Q: What does HSE06 hybrid DFT give for O vacancy with added F near the amorphous La2O3/amorphous SiO2 interface (in the amorphous La2O3, 6.1 Å away from interface 1) (remark: one site in one model; a metastable level; includes a wider rearrangement of the stack; this method missed its lab check)?
A: The transition level above valence band of amorphous La2O3 (+2/+1) is 0.88 eV.

Task: estimate the r2SCAN meta-GGA result for an O vacancy near the interface of amorphous La2O3 on amorphous HfO2 (5.4 Å into the amorphous HfO2 from interface 1, at a site bonded to 3 Hf) (remark: one site in one model; the glass itself may hold the carrier; not converged with the cell's size; a lower structure may be missing; the same calculation in HSE06 missed its lab check).
Answer: transition level above valence band of amorphous La2O3 (+2/0) 3.18 eV